Task: estimate the ωB97M-V//PBE0-D3(BJ) result for gaseous SMe.
Answer: electronic ground-state spin multiplicity 2

Q: What does ωB97M-V//PBE0-D3(BJ) give for gaseous MoH(NMe2)3 (remark: a ground state's spin is unsure)?
A: The electronic ground-state spin multiplicity is 3.

Q: What does ωB97M-V//ωB97X-D3(BJ) give for gaseous MnBr2⁺ (cation of: manganese dibromide) (remark: spin-contaminated)?
A: The ground state multiplicity M is 5.

Task: estimate the ωB97M-V//ωB97X-D3(BJ) result for gaseous FeF2(CO)3⁺ (cation of: tricarbonyldifluoroiron) (remark: a ground state's spin is unsure).
Answer: ground state multiplicity M 6